{"compound": "TaI3Br", "space_group": "Cm", "method": "r²SCAN+rVV10", "volume [Å³/atom]": 34.7}